| Formula | Case | Theory | Remark | Distance from H to the nearest host atom [Å] | Coordination number of H |
|---|---|---|---|---|---|
| additional H atom in a-W₃₆Si₁₄N₅₀ | mean over cells, migration-limiting transition state of the easiest endless route | r2SCAN | a learned potential made the glass | 1.52 | 2 |